formula  space group  system  method  remark  isotropic ¹⁷⁷Hf hyperfine coupling a [MHz]  axial ¹⁷⁷Hf hyperfine coupling b (A∥ = a + 2b) [MHz]
ordered Hf0.5Zr0.5O2  Pc  defect pair of a titanium-on-hafnium substitution and a fluorine-on-oxygen substitution (Ti_Hf–F_O), polar orthorhombic phase, Hf and Zr in alternate (001) planes, charge -1, spin 1, on the O site with 2 Hf and 1 Zr at a mean 2.11 Å, about C1 symmetry, nucleus: Hf with 7 O at 2.06 to 2.22 Å, 3.38 Å from the atom with the most spin  PBEsol on HSE06 geometries  hardly checked against measurements for such a metal; the isotropic part lacks core polarization  8.02  -0.26
monoclinic hafnium oxide  -  mercury-on-hafnium substitution (Hg_Hf), charge -1, spin 1/2, about C1 symmetry, nucleus: Hf with 7 O at 2.05 to 2.26 Å, 2.08 Å from the atom with the most spin  HSE06  the isotropic part lacks core polarization  -15.6  1.26
hafnon (hafnium silicate)  -  defect pair of a fluorine-on-oxygen substitution and a boron-on-silicon substitution (F_O–B_Si), charge -1, spin 1/2, about Cs symmetry, nucleus: Hf with 7 O at 2.09 to 2.32 Å and 1 F at 2.18 Å, 3.39 Å from the atom with the most spin  DD-PBE0 on HSE06 geometries  this charge is never the stable one; the isotropic part lacks core polarization  28.9  1.32